{"compound": "LiC", "space_group": "Immm", "system": "substitutional gallium on the carbon site (Ga_C), on 1 of 16 sublattice sites", "method": "GGA-PBEsol", "remark": "doubtful", "mean distance from the doped site to its nearest neighbour [Å]": 1.785}
{"compound": "CsTlClBr", "space_group": "P4mm", "system": "substitutional lead on the thallium site (Pb_Tl), on 1 of 8 sublattice sites", "method": "GGA-PBE", "remark": "doubtful", "mean distance from the doped site to its nearest neighbour [Å]": 2.748}
{"compound": "CsRbSnI6", "space_group": "F-43m", "system": "substitutional tellurium on the iodine site (Te_I), 16.7% Te-doped", "method": "GGA-PBEsol", "mean distance from the doped site to its nearest neighbour [Å]": 2.872, "change in volume per atom [%]": -5.686}
{"compound": "Ga3PO7", "space_group": "R3m", "system": "Cl substituting for O (1-fold site), 1 in 21", "method": "GGA-PBEsol", "mean distance from the doped site to its nearest neighbour [Å]": 2.059, "change in volume per atom [%]": 5.301}
{"compound": "Rb3NbO8", "space_group": "I-42m", "system": "substitutional fluorine on the oxygen site (F_O) (site 1 of 2), on 1 of 16 sublattice sites", "method": "r²SCAN", "mean distance from the doped site to its nearest neighbour [Å]": 2.082, "change in volume per atom [%]": 4.930}
{"compound": "LiAlH4", "space_group": "Cmm2", "system": "O substituting for H (1-fold site), under +0.75% of biaxial strain in the (110) plane, 6.25% O", "method": "GGA-PBEsol", "mean distance from the doped site to its nearest neighbour [Å]": 1.739, "change in volume per atom [%]": -3.621}
{"compound": "HfSiO4", "space_group": "P-6m2", "system": "substitutional phosphorus on the oxygen site (P_O) (next to 1 Si), on 1 of 24 sublattice sites", "method": "GGA-PBEsol", "mean distance from the doped site to its nearest neighbour [Å]": 2.219, "change in volume per atom [%]": -3.300}